Simulation summary

amorphous phase of InGaZnO4 (3 K/ps quench), O atom (bonded to 1 In, 1 Ga and 1 Zn; 2.77 Å from the defect) at an O vacancy holding one H (charge +1; as H on metal; the missing O was bonded to 2 Ga and 1 Zn; nearest metals Ga at 1.7 Å, Zn at 1.8 Å, Ga at 2.1 Å, Zn at 3.6 Å and In at 3.6 Å) by HSE06 on r²SCAN geometries (remark: such values missed their lab check; a learned potential made the glass; includes a lasting rearrangement of the glass) -> C_Q(¹⁷O) 3.58 MHz
gaseous ZrCl4⁺, doublet, cation of: zirconium tetrachloride by ωB97X-D3(BJ) -> ZPE 0.133 eV, minimum harmonic frequency ω_min 57 1/cm, max. harmonic vib. freq. 495 1/cm
gaseous Ni(vtms)(CO)2, name: dicarbonyl(vinyltrimethylsilane)nickel by PBE0-D3(BJ)//ωB97X-D3(BJ) (remark: not checked against measurements) -> VEA 0.34 eV, adiabatic electron affinity (EA_a) 0.60 eV, anion vertical electron detachment energy (VEDE) 0.91 eV
gaseous Pt(acac)2, 10 Pa in 100 Pa of N2, acac: acetylacetonate by unimolecular rate theory on CCSD(T)//PBE0-D3(BJ) (remark: the same calculation in ωB97M-V missed its lab check on main-group rates) -> log₁₀ k_uni,tot (s⁻¹), upper bound for one-step decomposition at T = 100 °C -20.9, log₁₀ k_uni,tot (s⁻¹), upper bound for one-step decomposition at T = 200 °C -11.7, log₁₀ k_uni,tot (s⁻¹), upper bound for one-step decomposition at T = 300 °C -5.7, log₁₀ k_uni,tot (s⁻¹), upper bound for one-step decomposition at T = 400 °C -1.5, temperature for an upper-limit total one-step unimolecular decomposition rate of 0.01 s⁻¹ 385 °C
anatase TiO2:Sn (1 Sn_Ti per 8 f.u.), 0% biaxially strained (101) film, P-42m structure, axes as in the parent anatase cell by r²SCAN+rVV10 (remark: this method missed its lab check; r2SCAN+rVV10 missed a lab check of how strain shifts anatase's soft mode) -> frequency of the a-polarised soft phonon 127 1/cm, soft-mode frequency along the b axis 127 1/cm, soft-mode wavenumber along c 309 1/cm, ratio of the soft-mode dielectric strength to the ionic permittivity along a 0.15, fraction of the b-axis ionic permittivity due to the soft mode 0.15, soft-mode share of the c-axis lattice permittivity 0.37
CsCl-type IrAl(110) with 4.0 O atoms per nm², deposited at random and annealed, mean of 2 samples, 101 Å² surface cell by PBEsol + SOC + Boltzmann transport (remark: the same calculation in r2SCAN missed its lab check on pure metals; a wider cell would probably scatter more) -> complement of the specularity parameter, 1 - p (0 for specular scattering) 0.454, Δρ·d per surface, thick-film limit, averaged over current directions 19.70 μΩ cm nm, thickness-normalised excess resistivity Δρ·d for one surface of a thick film, current in the [001] direction 16.85 μΩ cm nm, thickness-normalised excess resistivity Δρ·d for one surface of a thick film, current in the [1-10] direction 22.44 μΩ cm nm
the reaction AlH(CH3)2F* → Al(CH3)2F* + H* on Al-terminated RuAl(100) precovered with 13.0 F per nm², 1.07 nm² cell by optB88-vdW//rev-vdW-DF2 (remark: the same calculation in rev-vdW-DF2 missed its lab check on clean surfaces' barriers; the surface itself rearranges; the layer rearranges into a higher form than its reference, and a lower one may exist; no saddle, and the path may rise further) -> energy of the highest point on the proposed path relative to the adsorbed reactant 0.67 eV
elementary step MoOI2* + * → MoOI* + I* on Mo(110) by optB88-vdW//rev-vdW-DF2 (remark: this method puts whole depositions too far uphill) -> reaction energy at infinite separation of the adsorbed species -0.47 eV
amorphous InGaZnO_x (In/Ga/Zn molar ratio 10/1/1), O atom (neighbours In at 2.11 Å (which has 4 O), In at 2.14 Å (6 O), In at 2.20 Å (5 O), In at 2.21 Å (6 O); 2.64 Å from the defect) at an O vacancy (charge +1; the missing O was bonded to 4 In; nearest metals In at 2.2 Å, In at 2.2 Å, In at 2.3 Å, In at 2.3 Å and In at 3.4 Å) by DFT (r2SCAN) (remark: a learned potential made the glass; it may ionize in a larger cell; this form is never the stable one in HSE06) -> s contribution to the local spin moment in the PAW sphere 0.007 electrons, atomic p spin population (PAW sphere) 0.038 electrons
reaction Ni(tmeda)Cl2(g) + [Al(N(CH3)2)3]2(g) → Ni(s) + 2 Al(N(CH3)2)2Cl(g) + tmeda(g) + 2 CH3NCH2(g) + H2(g), tmeda: tetramethylethylenediamine by rev-vdW-DF2 (remark: this method missed its lab check, putting depositions too far uphill) -> electronic energy of reaction 3.18 eV, reaction free energy at 200 °C with each gas at 1 bar -0.76 eV, reaction free energy at 300 °C with each gas at 1 bar -1.48 eV, reaction free energy at 400 °C with each gas at 1 bar -2.19 eV
COH* → OH* + C* on Ru(10-11) by rev-vdW-DF2 -> carbon-oxygen distance in the activated complex (bond being broken) 1.99 angstrom, abs(ν_imag) at the TS, rigid slab 292 1/cm, q_ads(TS), net Bader charge -0.93 e, ZPE correction to E_a,fwd -0.05 eV
YGaI [No. 164], relaxed using the r2SCAN functional by LAK (remark: without dispersion, so weakly bound layers or chains may lie too far apart) -> ballistic conductance per unit area across the (0001) plane 0.0311 ×10¹⁵ S/m², ballistic conductance per unit area across the (10-10) plane 0.0813 ×10¹⁵ S/m², ballistic conductance per unit area across the (11-20) plane 0.0813 ×10¹⁵ S/m², ballistic conductance per unit area across the (10-11) plane 0.0796 ×10¹⁵ S/m²
m-Hf0.5Zr0.5O2 (-111) slab in vacuum (P21/c, 6 cation layers), Hf and Zr in alternate planes, bare, doped with 1 Ge for Hf per 44 Å² cell, dopants in the second cation layer by one-shot HSE06 on r²SCAN+rVV10 orbitals and geometries (remark: not checked against measurements) -> energy to incorporate germanium from rutile-structured GeO2 while expelling monoclinic HfO2 1.101 eV per Ge
the gas-phase reaction [Sc(NH2)3]2 → 2 Sc(NH2)3 by a collision-limit estimate on ωB97M(2)//PBE0-D3(BJ) (remark: not checked against measurements) -> log₁₀ of the upper-bound high-pressure-limit rate coefficient in s⁻¹ at 200 °C -11.0, log₁₀ of the upper-bound high-pressure-limit rate coefficient in s⁻¹ at 300 °C -5.9, log₁₀ of the upper-bound high-pressure-limit rate coefficient in s⁻¹ at 400 °C -2.3
a-HfO2 with OH coverage of 6.7 nm⁻², surface O atom (bonded to 4 Hf; 3.2 Å below the surface's top heavy atom; one of 2 alike) by r²SCAN ΔSCF on r²SCAN+rVV10 geometries (remark: its lab check passed, but had no case like this; one small patch, and a learned potential made the glass) -> oxygen 1s ionisation energy referred to the vacuum level and calibrated against one measured line 534.44 eV, O 1s relative binding energy (substrate line set to zero) 0.10 eV, initial-state contribution to the O 1s core-level shift relative to the substrate peak 0.04 eV, relaxation contribution to the O 1s chemical shift with respect to the substrate peak 0.06 eV
freestanding (112)-oriented tetragonal Hf0.5Zr0.5O2 (P42/nmc) thin film with a thickness of 8 cation layers, indexed on a 3.6 × 3.6 × 5.2 Å cell, Hf and Zr in alternate planes, with 1 × (3 O replaced by 2 N) on each face per 37 Å² cell by HSE06 on r²SCAN+rVV10 geometries (remark: not checked against measurements; it may have no barrier to the lower form; only metastable) -> surface energy (mean of both faces, relative to the crystal and free NH3 and H2O at 0 K) 3.31 J/m^2, ΔE vs. bulk m-phase (P21/c) and free NH3 and H2O at 0 K 1071.6 meV per cation, absolute vacuum-level difference between the two surfaces 0.08 eV